DFT results

r²SCAN with independent particles and G0W0's gap, at 230 nm predicts that ZrO3 in P21/m, No. 11 has a birefringence at 230 nm, if that lies below the direct gap of 0.251 and a refractive index at 230 nm, if that lies below the direct gap of 2.12.

PBEsol gives the AlNb6Sb(211) surface in Pm-3, No. 200 a work function of 3.92 eV.

HSE06 predicts that dilithium acetylide in Immm, No. 71 has a theoretical band gap of 4.68 eV.

r2SCAN gives Ta3BiS6 in P63/mcm, No. 193 a shear modulus of 53 GPa and a Young's modulus of 130 GPa.